Simulation summary

Compound, Symmetry, System, Theory, Result
LaBN₂, "P1̄, No. 2", holes, HSE06 + spin-orbit coupling, thermopower at 900 K for a doping level of 1e+18 cm⁻³ 791 μV/K; thermopower at 900 K for a doping level of 1e+19 cm⁻³ 593 μV/K; thermopower at 900 K for a doping level of 1e+20 cm⁻³ 395 μV/K; thermopower at 900 K for a doping level of 1e+21 cm⁻³ 204 μV/K
K2Sb(CO3)(PO4), P21/m, -, r2SCAN, V/N 17.3 Å³ per atom
SrCaCu2F8, I-4, -, r2SCAN and HSE06, frequency of the highest polar LO mode 555 cm⁻¹
NaInSe₂, "R3̄m, No. 166", T = 300 K, r2SCAN, "lattice thermal conductivity along the a axis within a single 100 nm grain 2.1 W m⁻¹ K⁻¹; single-grain lattice thermal conductivity κl (b axis, 100 nm grain) 2.1 W m⁻¹ K⁻¹; lattice thermal conductivity along the c axis within a single 100 nm grain 0.93 W m⁻¹ K⁻¹"